Relaxed structures from a DFT study of O on C's site at the C core of the 30° Shockley partial in SiC (F-43m)

They can include metastable forms and reference structures, such as a clean host or a free molecule. Learned potentials proposed many of the starting structures, and made any amorphous part.

The defect in the dipole's cell (C287OSi288), relaxed in r2SCAN:
576
Lattice="16.4965 -15.1155 0.7512 15.6266 15.1155 -0.6638 0 0 12.3218" pbc="T T T"
C 9.61 7.225 -0.273
Si 20.343 5.352 -0.165
C 20.325 7.234 -0.17
Si 11.406 7.851 -0.188
Si 22.094 7.875 -0.224
C 11.425 9.746 -0.167
C 16.854 2.197 -0.056
Si 13.266 2.819 -0.091
Si 18.618 2.832 -0.08
C 13.221 4.706 -0.142
C 18.574 4.717 -0.123
Si 15.004 5.336 -0.121
C 14.989 7.223 -0.131
Si 16.77 7.852 -0.126
C 16.778 9.74 -0.101
Si 13.222 10.37 -0.105
Si 18.557 10.368 -0.116
C 18.59 12.254 -0.067
Si 11.603 0.298 0.035
C 13.271 12.261 -0.035
Si 15.07 12.898 -0.015
C 9.844 -0.348 0.088
Si 9.96 -2.229 0.224
Si 20.634 -2.188 0.178
C 22.522 -5.336 0.317
C 24.323 -2.762 0.334
Si 8.233 -4.752 0.372
Si 24.317 -4.684 0.388
C 8.219 -2.881 0.364
C 6.46 -5.369 0.459
Si 4.738 -2.227 0.573
Si 26.151 -2.175 0.654
C 4.832 -0.341 0.664
Si 3.099 0.31 0.736
C 31.684 -0.322 0.846
Si 29.93 0.317 0.899
C 3.251 2.202 0.912
C 26.304 -0.286 0.957
Si 5.072 2.798 0.988
Si 26.524 2.896 1.138
C 5.106 4.699 1.051
C 26.546 4.768 1.169
Si 6.908 5.312 1.19
Si 8.71 7.869 1.241
C 8.777 2.15 1.328
C 24.752 2.349 1.258
C 10.525 4.698 1.33
Si 22.995 5.394 1.288
C 22.983 7.263 1.296
Si 10.557 2.804 1.393
Si 21.272 2.848 1.401
C 15.904 4.71 1.427
C 21.237 4.732 1.366
Si 12.314 5.331 1.383
Si 17.678 5.34 1.417
C 12.306 7.223 1.366
C 17.659 7.224 1.41
Si 14.094 7.851 1.407
Si 19.434 7.854 1.384
C 14.108 9.741 1.434
C 19.432 9.733 1.407
C 23.089 -0.31 1.491
Si 19.601 0.32 1.549
C 14.178 2.193 1.47
C 19.517 2.206 1.465
Si 15.95 2.824 1.472
Si 15.896 10.37 1.45
C 15.938 12.26 1.511
Si 17.728 12.896 1.502
C 12.505 -0.326 1.595
C 17.845 -0.318 1.58
Si 14.267 0.308 1.568
Si 24.729 0.53 1.593
C 14.404 -12.902 1.694
Si 16.187 -12.273 1.673
C 16.233 -10.382 1.732
Si 18.019 -9.756 1.743
C 14.448 -5.347 1.75
Si 16.222 -4.719 1.736
C 16.174 -2.834 1.684
Si 12.601 -2.21 1.696
Si 17.943 -2.203 1.681
Si 8.92 0.269 1.65
Si 12.692 -9.736 1.78
C 12.692 -7.855 1.796
C 18.034 -7.865 1.765
Si 14.466 -7.231 1.765
Si 19.822 -7.241 1.8
C 19.813 -5.349 1.78
Si 10.885 -4.727 1.808
Si 21.6 -4.714 1.828
C 10.846 -2.847 1.764
C 21.559 -2.824 1.763
Si 23.336 -2.159 1.785
C 23.418 -7.891 1.917
Si 9.133 -7.233 1.889
C 9.118 -5.357 1.897
C 25.222 -5.333 1.964
Si 5.577 -4.752 2.026
Si 7.34 -2.234 1.964
C 7.351 -0.456 1.959
Si 27.028 -4.728 2.113
C 5.584 -2.889 2.071
C 27.068 -2.834 2.189
Si 28.885 -2.216 2.264
C 2.208 -0.324 2.269
Si 0.453 0.314 2.321
Si 5.795 0.283 2.26
C 29.031 -0.322 2.417
Si 27.298 0.324 2.505
C 5.964 2.177 2.531
C 27.379 2.226 2.647
Si 25.661 5.39 2.73
Si 7.802 2.738 2.79
Si 23.891 2.95 2.826
C 7.81 4.664 2.769
C 23.877 4.803 2.816
Si 9.604 5.317 2.842
C 9.609 7.226 2.808
C 22.164 2.226 2.941
C 13.222 4.706 2.939
Si 20.343 5.35 2.915
C 14.988 7.223 2.95
C 20.325 7.23 2.911
Si 11.404 7.853 2.892
Si 22.095 7.868 2.856
C 11.422 9.75 2.914
Si 22.225 0.333 3.041
C 11.491 2.181 2.967
C 16.856 2.197 3.023
Si 13.267 2.819 2.991
Si 18.619 2.831 2.999
C 18.575 4.715 2.956
Si 15.003 5.335 2.96
Si 16.769 7.851 2.955
C 16.776 9.739 2.98
Si 13.218 10.371 2.976
Si 18.556 10.368 2.964
C 13.261 12.263 3.048
C 18.588 12.257 3.02
C 15.186 -0.32 3.118
C 20.487 -0.31 3.117
Si 11.612 0.294 3.139
Si 16.942 0.311 3.104
Si 15.06 12.898 3.067
C 17.063 -12.905 3.201
Si 18.86 -12.278 3.214
C 13.509 -2.839 3.236
C 18.856 -2.833 3.247
Si 15.27 -2.205 3.21
C 9.873 -0.352 3.22
Si 13.53 -12.265 3.253
C 13.568 -10.376 3.304
C 18.908 -10.386 3.282
Si 20.706 -9.77 3.337
Si 15.348 -9.749 3.281
C 15.356 -7.861 3.301
Si 11.802 -7.233 3.347
Si 17.137 -7.235 3.301
C 11.785 -5.355 3.334
C 17.122 -5.347 3.286
Si 13.552 -4.722 3.289
Si 18.904 -4.721 3.302
Si 9.957 -2.224 3.319
Si 20.63 -2.195 3.263
C 10.03 -7.859 3.405
C 20.724 -7.87 3.353
Si 22.519 -7.242 3.43
C 22.524 -5.332 3.397
C 24.332 -2.751 3.41
C 6.461 -5.378 3.542
Si 8.233 -4.75 3.469
Si 24.32 -4.679 3.466
C 8.214 -2.88 3.486
Si 4.746 -2.228 3.645
Si 26.181 -2.186 3.732
C 4.852 -0.336 3.775
Si 3.108 0.309 3.836
C 31.66 -0.322 3.928
C 26.42 -0.317 4.048
Si 29.91 0.318 3.987
Si 24.775 0.528 3.957
C 3.245 2.206 3.998
Si 5.059 2.82 4.059
C 5.099 4.715 4.138
Si 26.538 2.903 4.222
C 26.551 4.773 4.25
C 24.782 2.343 4.343
Si 6.904 5.318 4.266
Si 8.709 7.872 4.32
C 8.751 2.12 4.409
C 10.518 4.689 4.41
C 21.235 4.729 4.447
Si 22.993 5.39 4.376
C 12.303 7.22 4.445
C 22.984 7.255 4.379
C 14.189 2.195 4.549
C 19.513 2.205 4.545
Si 10.551 2.789 4.467
Si 21.268 2.847 4.485
C 15.906 4.711 4.507
Si 12.31 5.327 4.461
Si 17.679 5.339 4.497
C 17.659 7.222 4.49
Si 14.092 7.848 4.486
Si 19.433 7.849 4.463
C 14.105 9.739 4.513
C 19.429 9.728 4.487
Si 15.891 10.368 4.529
C 23.198 -0.273 4.596
Si 14.297 0.309 4.646
Si 19.589 0.32 4.639
Si 15.956 2.826 4.552
C 15.929 12.258 4.59
Si 17.712 12.897 4.577
C 12.559 -0.329 4.67
C 17.837 -0.318 4.664
C 14.395 -12.902 4.775
Si 16.181 -12.271 4.754
C 16.23 -10.38 4.812
Si 18.018 -9.753 4.823
C 18.034 -7.862 4.845
Si 14.467 -7.23 4.846
C 14.448 -5.347 4.832
Si 16.221 -4.719 4.818
C 10.872 -2.867 4.836
C 16.173 -2.834 4.766
C 21.575 -2.81 4.843
Si 12.62 -2.213 4.772
Si 17.941 -2.203 4.763
Si 8.919 0.242 4.773
Si 12.694 -9.733 4.861
C 12.693 -7.854 4.878
Si 19.823 -7.238 4.88
C 19.817 -5.344 4.86
Si 10.895 -4.743 4.883
Si 21.606 -4.706 4.909
Si 23.365 -2.141 4.873
C 23.417 -7.886 4.998
Si 9.141 -7.258 4.963
C 9.137 -5.402 4.964
C 25.22 -5.331 5.045
Si 5.575 -4.767 5.103
Si 7.345 -2.306 5.093
Si 27.025 -4.728 5.198
C 5.577 -2.9 5.155
C 27.062 -2.835 5.283
C 2.172 -0.323 5.343
Si 28.878 -2.21 5.353
Si 0.435 0.317 5.395
Si 5.705 0.285 5.373
C 29.007 -0.315 5.52
Si 27.251 0.337 5.605
C 5.951 2.175 5.607
C 7.334 -0.496 5.665
C 27.378 2.232 5.734
C 7.807 4.668 5.846
Si 25.659 5.384 5.814
Si 7.796 2.751 5.861
Si 23.897 2.906 5.896
C 23.881 4.778 5.893
Si 9.604 5.319 5.919
C 9.609 7.227 5.888
Si 22.094 7.86 5.935
C 11.503 2.182 6.04
C 22.161 2.226 6.017
C 13.225 4.709 6.018
C 18.574 4.714 6.038
Si 15.005 5.336 6.039
Si 20.342 5.347 5.995
C 14.988 7.223 6.03
C 20.323 7.226 5.991
Si 11.405 7.851 5.972
Si 16.768 7.85 6.034
C 11.424 9.746 5.994
Si 18.549 10.363 6.04
Si 22.258 0.343 6.104
C 16.857 2.197 6.106
Si 13.275 2.823 6.066
Si 18.62 2.831 6.081
C 16.772 9.736 6.06
Si 13.219 10.369 6.056
C 18.568 12.248 6.094
C 13.266 12.26 6.128
Si 15.063 12.898 6.148
C 9.974 -0.367 6.248
C 15.187 -0.32 6.21
C 20.503 -0.304 6.182
Si 11.67 0.296 6.187
Si 16.943 0.311 6.191
C 17.055 -12.903 6.281
Si 13.528 -12.266 6.338
Si 18.851 -12.272 6.293
C 13.511 -2.839 6.324
C 18.859 -2.831 6.326
Si 15.273 -2.205 6.295
Si 20.634 -2.189 6.339
C 13.568 -10.375 6.386
C 18.904 -10.382 6.363
Si 20.701 -9.764 6.419
Si 15.348 -9.749 6.363
C 15.357 -7.861 6.383
C 20.722 -7.867 6.437
Si 11.802 -7.235 6.431
Si 17.138 -7.235 6.382
C 11.785 -5.357 6.422
C 17.123 -5.347 6.367
Si 13.553 -4.723 6.373
Si 18.905 -4.719 6.383
Si 9.994 -2.255 6.377
C 10.028 -7.861 6.494
Si 22.517 -7.242 6.511
C 22.521 -5.333 6.479
Si 8.258 -4.821 6.525
Si 24.316 -4.682 6.549
C 8.278 -3 6.519
C 24.323 -2.761 6.495
C 6.466 -5.391 6.617
Si 4.706 -2.233 6.71
Si 26.151 -2.174 6.815
C 4.729 -0.338 6.835
Si 3.041 0.318 6.912
C 31.672 -0.322 7.015
C 26.305 -0.285 7.118
Si 29.923 0.318 7.063
C 3.233 2.21 7.078
Si 5.055 2.818 7.134
C 5.098 4.711 7.222
Si 26.524 2.895 7.301
C 26.546 4.766 7.335
Si 6.904 5.316 7.347
C 7.368 -0.506 7.418
C 24.752 2.349 7.42
Si 22.996 5.389 7.45
Si 8.709 7.87 7.401
C 8.787 2.143 7.469
Si 10.568 2.808 7.537
C 10.527 4.699 7.487
C 21.237 4.73 7.528
Si 12.315 5.333 7.54
C 12.306 7.224 7.526
C 22.985 7.257 7.458
Si 19.434 7.851 7.541
C 14.184 2.194 7.631
C 19.517 2.205 7.627
Si 15.954 2.825 7.633
Si 21.273 2.846 7.563
C 15.905 4.711 7.588
Si 17.679 5.34 7.578
C 17.659 7.224 7.57
Si 14.094 7.851 7.567
C 14.107 9.741 7.595
C 19.433 9.732 7.562
Si 15.893 10.369 7.611
C 17.847 -0.318 7.746
C 23.089 -0.309 7.652
Si 9.005 0.267 7.691
Si 14.287 0.309 7.736
Si 19.602 0.32 7.713
C 15.933 12.259 7.674
Si 17.718 12.895 7.66
Si 16.182 -12.271 7.837
C 16.176 -2.834 7.849
Si 17.945 -2.203 7.845
C 12.535 -0.328 7.766
Si 24.729 0.529 7.754
C 14.399 -12.902 7.857
C 16.23 -10.381 7.895
Si 18.017 -9.754 7.907
Si 12.692 -9.737 7.943
C 18.033 -7.864 7.928
Si 14.467 -7.232 7.928
C 14.449 -5.348 7.914
C 19.813 -5.348 7.943
Si 16.223 -4.72 7.899
C 10.866 -2.859 7.929
C 21.558 -2.824 7.925
Si 12.619 -2.213 7.859
Si 23.335 -2.159 7.946
C 12.692 -7.856 7.961
Si 19.821 -7.24 7.964
Si 10.895 -4.74 7.972
Si 21.599 -4.713 7.99
Si 7.362 -2.308 7.985
C 23.417 -7.889 8.08
Si 9.14 -7.252 8.057
C 9.132 -5.387 8.066
C 25.221 -5.333 8.126
Si 5.578 -4.763 8.169
C 5.592 -2.89 8.201
Si 27.027 -4.728 8.274
Si 5.796 0.268 8.275
C 27.066 -2.835 8.351
Si 28.884 -2.217 8.428
C 2.184 -0.326 8.445
Si 0.438 0.315 8.493
C 29.029 -0.322 8.582
Si 27.296 0.324 8.669
C 5.99 2.147 8.663
C 27.378 2.225 8.811
Si 7.812 2.742 8.924
C 7.815 4.658 8.925
Si 25.661 5.39 8.898
Si 23.891 2.95 8.989
C 23.877 4.804 8.98
Si 9.608 5.317 8.998
C 9.609 7.224 8.969
Si 22.096 7.87 9.014
C 11.486 2.181 9.121
C 22.165 2.226 9.104
Si 13.269 2.819 9.148
C 13.221 4.706 9.098
C 18.575 4.717 9.118
Si 15.004 5.336 9.12
Si 20.344 5.352 9.076
C 14.989 7.224 9.11
C 20.326 7.234 9.071
Si 11.405 7.852 9.053
Si 16.771 7.853 9.115
C 11.422 9.749 9.075
C 16.78 9.741 9.14
Si 13.218 10.371 9.138
Si 18.56 10.369 9.118
Si 22.225 0.333 9.203
C 16.856 2.198 9.185
Si 18.62 2.832 9.161
C 13.262 12.263 9.211
C 18.601 12.259 9.17
Si 15.06 12.897 9.23
C 9.822 -0.351 9.325
C 15.186 -0.32 9.29
C 20.488 -0.31 9.28
Si 11.605 0.3 9.271
Si 16.943 0.312 9.271
C 17.059 -12.904 9.366
Si 13.529 -12.265 9.417
Si 18.856 -12.275 9.377
C 18.906 -10.385 9.448
Si 15.347 -9.749 9.445
C 17.123 -5.347 9.449
C 13.511 -2.839 9.405
C 18.857 -2.833 9.41
Si 15.273 -2.205 9.376
Si 20.631 -2.194 9.425
C 13.568 -10.376 9.467
Si 20.704 -9.771 9.504
C 15.356 -7.861 9.464
C 20.724 -7.872 9.519
Si 11.803 -7.233 9.513
Si 17.137 -7.235 9.464
C 11.786 -5.354 9.504
Si 13.554 -4.722 9.455
Si 18.904 -4.72 9.465
Si 9.966 -2.231 9.454
C 10.031 -7.858 9.578
Si 22.518 -7.243 9.593
C 22.523 -5.333 9.559
Si 8.23 -4.75 9.603
Si 24.319 -4.68 9.628
C 8.201 -2.838 9.585
C 24.332 -2.751 9.572
C 6.461 -5.369 9.695
Si 4.757 -2.236 9.775
Si 26.18 -2.186 9.894
C 4.932 -0.345 9.885
Si 3.137 0.304 9.973
C 31.658 -0.323 10.099
Si 24.774 0.528 10.12
C 26.419 -0.318 10.211
Si 29.908 0.317 10.154
C 3.266 2.196 10.152
Si 5.084 2.792 10.208
C 5.111 4.691 10.3
Si 26.538 2.904 10.386
C 26.551 4.773 10.415
Si 6.911 5.31 10.428
C 24.782 2.344 10.506
Si 22.993 5.397 10.538
C 22.982 7.267 10.541
Si 8.71 7.869 10.482
C 8.74 2.103 10.567
Si 10.559 2.791 10.629
Si 21.269 2.85 10.646
C 10.514 4.684 10.57
C 21.235 4.734 10.608
Si 12.311 5.325 10.622
C 12.303 7.218 10.606
Si 14.094 7.848 10.647
Si 19.437 7.857 10.623
C 19.438 9.743 10.645
C 14.179 2.194 10.71
C 19.513 2.207 10.707
Si 15.952 2.825 10.713
C 15.905 4.711 10.668
Si 17.68 5.342 10.658
C 17.662 7.227 10.65
C 14.109 9.739 10.674
Si 15.897 10.369 10.69
C 15.942 12.26 10.749
Si 17.732 12.896 10.736
C 12.509 -0.326 10.83
C 17.838 -0.318 10.828
C 23.198 -0.273 10.758
Si 14.273 0.308 10.807
Si 19.59 0.321 10.801
C 14.396 -12.902 10.938
Si 16.181 -12.271 10.918
C 16.173 -2.834 10.93
Si 12.606 -2.211 10.933
Si 17.941 -2.203 10.926
Si 8.977 0.266 10.857
C 16.23 -10.381 10.975
Si 18.017 -9.753 10.987
Si 12.695 -9.733 11.024
C 12.694 -7.853 11.042
C 18.034 -7.863 11.008
Si 14.467 -7.23 11.009
Si 19.823 -7.238 11.044
C 14.448 -5.347 10.996
C 19.817 -5.344 11.023
Si 10.888 -4.73 11.047
Si 16.222 -4.719 10.981
C 10.849 -2.848 10.998
C 21.576 -2.811 11.005
Si 23.365 -2.141 11.034
Si 9.133 -7.235 11.128
C 9.118 -5.358 11.129
Si 21.606 -4.707 11.071
O 7.362 -0.516 11.114
C 23.418 -7.894 11.159
C 25.22 -5.334 11.206
Si 7.356 -2.319 11.174
Si 5.584 -4.754 11.262
C 5.6 -2.86 11.302
Si 27.025 -4.729 11.36
C 27.062 -2.836 11.444
Si 28.878 -2.211 11.515
C 2.213 -0.324 11.492
Si 5.762 0.267 11.5
Si 0.457 0.314 11.553
C 29.006 -0.316 11.683
Si 27.251 0.336 11.768
C 6.005 2.125 11.764
C 27.379 2.231 11.895
Si 7.821 2.748 12.048
C 7.813 4.66 12.007
Si 25.657 5.392 11.974
Si 23.896 2.91 12.057
C 23.881 4.783 12.053
Si 9.608 5.317 12.085
C 11.486 2.182 12.206
C 22.161 2.228 12.178
C 20.504 -0.304 12.343
Si 16.935 0.311 12.35
Si 22.259 0.345 12.265
C 17.067 -12.906 12.439
C 15.173 -0.32 12.366
Si 13.529 -12.266 12.5
Si 18.865 -12.28 12.452
C 13.569 -10.376 12.548
C 18.91 -10.388 12.522
Si 15.348 -9.749 12.525
C 15.357 -7.861 12.544
Si 17.138 -7.235 12.544
C 17.124 -5.347 12.528
Si 13.549 -4.72 12.533
Si 18.905 -4.719 12.544
C 13.501 -2.836 12.482
C 18.859 -2.831 12.487
Si 15.265 -2.205 12.455
Si 20.707 -9.775 12.579
C 20.725 -7.875 12.595
Si 11.8 -7.229 12.591
C 11.778 -5.349 12.581
C 10.024 -7.847 12.652
Si 22.518 -7.246 12.672
